First-principles data

YPd4AgHg [Cmmm]
functional: r2SCAN
average volume per atom: 17.4 A^3/atom